Simulation summary

compound, symmetry, case, functional, remark, result
"Bi_5 on H-terminated Si(100)-(2×1), one H per dimer atom", -, "lowest-energy geometry found, no chemical reaction with the support", GGA-PBEsol, the same calculation in r2SCAN+rVV10 missed its lab check; rests on an intact structure that is metastable against reacting with the surface, "binding energy per atom relative to isolated adatoms (positive = bound) 1.90 eV; energy cost of splitting off one atom as an isolated adatom 1.42 eV; E_3 + E_2 − EN (adsorbed clusters, N the total number of atoms) 2.38 eV"
gaseous GeOBr⁺, -, "singlet, rearranged, cation of: bromooxogermanium", ωB97X-D3(BJ), -, Ge partial atomic charge (Hirshfeld) 0.85 e; O partial atomic charge (Hirshfeld) -0.20 e; Br partial atomic charge (Hirshfeld) 0.35 e
β-Si₃N₄, -, "P_{Si}–B_{Si} center, charge +1, spin 1/2, about C1 symmetry, nucleus: Si with 4 N at 1.72 to 1.82 Å, 1.82 Å from the atom with the most spin", HSE06 hybrid DFT, the isotropic part lacks core polarization, ²⁹Si isotropic hyperfine coupling constant 26.7 MHz; anisotropic part b of the silicon-29 hyperfine interaction (where A∥ = a + 2b) 0.29 MHz
the aqueous cleavage of the Si-O bond of SiF3-OSi(OSiH3)3 (a cluster model of SiO2) by OH⁻, -, "3 further explicit waters, etchant at 1 mol/L, associative path", ωB97M-V/SMD//B3LYP-D4, this method missed its lab check, gas-phase electronic contribution to the activation free energy at 25 °C 143.7 kJ mol⁻¹; continuum solvation component of the Gibbs free energy barrier at 25 °C -71.6 kJ mol⁻¹; ZPE part of the Gibbs barrier (25 °C) -9.9 kJ mol⁻¹; thermal enthalpy component of the free energy barrier at 25 °C -7.0 kJ mol⁻¹; −TΔ‡S (25 °C) 14.1 kJ mol⁻¹
single O atom inserted into amorphous Mo₂C, -, "in one cell, at the highest saddle of the easiest endless path, with nearby atoms Mo 1.96, Mo 1.99, Mo 2.16, C 2.24, Mo 2.40 Å away, without zero-point energy", r2SCAN meta-GGA, not checked against measurements; for H in metallic glasses such barriers are mostly above the measured ones; a learned potential made the glass, Ea per atom for permeation from triplet O₂(g) 0.00 eV; energy barrier to diffusion E_diff 2.42 eV
freestanding (110)-oriented monoclinic Hf₀.₅Zr₀.₅O₂ (P21/c) thin film with a thickness of 8 cation layers, -, "ordered in alternate Hf and Zr planes, 1×2 simulation cell, zero adsorbate coverage", PBEsol on r²SCAN+rVV10 geometries, not checked against measurements, surface energy σ (mean of both faces) 1.45 J m⁻²; E_rel (reference: bulk monoclinic P21/c) 431.8 meV per cation; bulk energy of the parent phase with respect to monoclinic P21/c bulk 0.1 meV per cation; magnitude of the vacuum-level step across the film 0.04 eV
single interstitial Be atom in a-Ta₃₆Si₁₄N₅₀, -, "initially placed in the largest voids and relaxed, averaged over sites", r2SCAN meta-GGA, not checked against measurements; a learned potential made the glass; the glass settled further at some sites, E_sol vs. bulk Be -0.55 eV
H-terminated Si₀.₅Ge₀.₅(100)-(2×1) (one H per dimer atom), -, "recoil ejection of SiH from the surface, COM kick to SiH along the outward normal, 3 Si-Ge bonds to slab, group's Si at depth 1.47 Å from topmost atom, A_cell = 1.22 nm², T = 0 K", HSE06 on r²SCAN geometries, not checked against measurements, unrelaxed removal energy of neutral SiH (all atoms fixed) 6.60 eV
amorphous HfO₂ surface bearing 6.7 OH groups per nm², -, "reaction [C4H4N]* + HfCp(NMe2)3 → NMe2* + [C4H4N]Hf(C5H5)(NMe2)2 (HfCp(NMe2)3 = (cyclopentadienyl)tris(dimethylamido)hafnium) at a full inhibitor layer of pyrrole (bound by pyrrole + OH* → C4H4N* + H2O; 3.3 per nm²), slab cell with a surface area of 1.19 nm²", HSE06-D3(BJ)//r²SCAN+rVV10, not checked against measurements; one patch of a glass that a learned potential made, energy of the adsorbed products relative to the separated reactants -1.13 eV; reaction energy between isolated reactants and isolated products 0.13 eV
"free-standing ZrO₂ slab (parent phase: polar orthorhombic Pca21, orientation: (001), cation layers: 6)", -, "polar axis ∥ c, 1×2 cell (53 Å²), OH⁻ adsorption on the (+) face and H⁺ adsorption on the (−) face, 1 each per cell", r²SCAN+rVV10, not checked against measurements, mean bond distance to the cations for 2-coordinate OH on the negatively polarised face 2.20 angstrom; average QTAIM charge of OH with 2 cation neighbors at the surface with negative polarization charge -0.71 e
Ge on B's site beside an adatom of H in free-standing monolayer h-BN, -, -, HSE06 hybrid DFT, -, stable charge state at midgap Fermi level 0.00 e; only thermodynamically stable charge state 0.00 e
interstitial N in the Ir(111) subsurface, -, "weakest-bound N at 10.3 atoms/nm² (6/cell), most stable subsurface site at depth ≤ 2.15 Å, others still adsorbed", rev-vdW-DF2, "this method missed its lab check on pure metals; reference state: metastable, as a structure with two adatoms bonded lies lower", ΔE relative to on-surface N 0.80 eV
H interstitial near the amorphous HfO₂/amorphous SiO₂ interface, -, "within amorphous SiO₂, 0.7 Å off interface 2, attached to 1 O in charge state q = +1, to 1 Hf in charge state q = -1", HISS, "one site in one model; the H stays a proton, with its electrons on the stack's own atoms; its depth differs with its charge; the same calculation in HSE06 missed its lab check", defect effective U parameter centered on charge state 0 -3.19 eV
RhCl(CO)₂ adsorbed on the mixed aluminum/rhodium-terminated (110) face of RhAl already covered with 11.9 hydrogen atoms per square nanometer, -, lateral cell area: 1.01 nm², optB88-vdW//rev-vdW-DF2, the same calculation in rev-vdW-DF2 missed its lab check on clean surfaces; an adsorbed state may be short-lived; it may split as it lands, "change in adsorbate binding energy from the clean surface (positive = weakened, negative = strengthened) 0.28 eV"
clean GaN(112̄0) surface, -, "reaction GaH(g) → GaH* (adsorption of a growth species), lateral cell size 1.14 nm²", HSE06-D3(BJ)//r²SCAN+rVV10, "its k-points omit Γ, so the gap may be too wide", "calculated gap of the thin slab with its surface states (before adsorption) 3.96 eV; highest occupied level of the slab (before adsorption, relative to vacuum) -6.64 eV; lowest unoccupied level of the slab (before adsorption, relative to vacuum) -2.68 eV; calculated gap of the thin slab with its surface states (with the molecule adsorbed) 3.03 eV; highest occupied level of the slab (with the molecule adsorbed, relative to vacuum) -5.97 eV; lowest unoccupied level of the slab (with the molecule adsorbed, relative to vacuum) -2.94 eV"
TaC, Fm3̄m, "Ti diffusion by exchange with a vacancy, substitutional on the Ta site, paired with a Ta vacancy, chemical potentials limited by the elemental phases or spontaneous vacancy formation, competing compounds neglected", PBEsol on r²SCAN geometries, the same calculation in r2SCAN missed its lab check; diffusion in real samples may be far faster, "activation energy of diffusion with equilibrium vacancies, Ta-rich 8.96 eV; activation energy of diffusion with equilibrium vacancies, C-rich 8.53 eV"